{"compound": "As2 Ca1 Ga2 O7", "space_group": "R32", "system": "neutral native O interstitial (O(i)), 36-atom cell, from the pure elements", "method": "DFT (r2SCAN)", "formation enthalpy [eV]": -1.1}
{"compound": "Cu4 Ga3 Sn1 Sr2", "space_group": "P-4m2", "system": "Pd at the Cu position (PdCu) (site 3 of 3), 12.5% Pd", "method": "BEEF-vdW", "electronic density of states near the Fermi level (within about 0.4 eV) [states/eV per atom]": 0.471}
{"compound": "Bi2 Cu1 O4", "space_group": "I4/mmm", "system": "In at the Cu position (InCu), 1 in 5", "method": "DFT (PBEsol)", "electronic density of states near the Fermi level (within about 0.4 eV) [states/eV per atom]": 0.079}
{"compound": "LiEuH3", "space_group": "Pm-3m", "system": "Cu substituting for Li, 1 in 7", "method": "DFT (PBEsol)", "electronic density of states near the Fermi level (within about 0.4 eV) [states/eV per atom]": 1.047, "near-E_F spin polarization [%]": 99.66, "net spin magnetic moment per cell [μ_B]": 49, "largest local spin magnetic moment μ_spin [μ_B]": 6.742}
{"compound": "KSr2RuO5", "space_group": "Immm", "system": "(010) surface, 9.1 Å film", "method": "DFT (r2SCAN)", "remark": "not the ground state", "surface energy σ [J/m2]": 1.1}
{"compound": "Hf1 Se6 V1 Zr1", "space_group": "R3", "method": "rev-vdW-DF2", "magnetization M [Bohr magnetons per atom]": 0.1}
{"compound": "Ir3 Nb1", "space_group": "P63/mmc", "system": "(10-10) slab, 9.6 Å film", "method": "r2SCAN+SOC", "surface energy σ [J/m2]": 3.0}
{"compound": "Ge1 Sc5 Te4", "space_group": "I4/m", "system": "(1 0 0) slab, 9.1 Å film", "method": "hybrid DFT (HSE06)", "remark": "doubtful: it includes the strain energy of another functional's geometry", "surface energy σ [J/m2]": 0.8}
{"compound": "NiWP2", "space_group": "P63/mmc", "system": "(10-10) surface, 11.5 Å film", "method": "DFT-LDA", "remark": "doubtful: it includes the strain energy of another functional's geometry", "surface energy σ [J/m2]": 2.2}
{"compound": "NaCrSe2", "space_group": "P-3m1", "system": "neutral Se interstitial, 36-atom cell", "method": "r2SCAN+rVV10", "net spin magnetic moment per cell [μ_B]": 27, "largest local spin magnetic moment μ_spin [μ_B]": 3.047}
{"compound": "Fe3CoNi6", "space_group": "P21/m", "system": "(010) surface, 4.0 Å film", "method": "hybrid DFT (HSE06)", "electronic density of states near the Fermi level (within about 0.2 eV) [states/eV per atom]": 0.270, "near-E_F spin polarization [%]": -27.82, "largest local spin magnetic moment μ_spin [μ_B]": 3.449}
{"compound": "O3 Sn1 Sr1", "space_group": "Imma", "system": "Si at the O position (SiO) (3-fold site), 1 in 18", "method": "hybrid DFT (HSE06)", "substitutional energy [eV]": 8.2}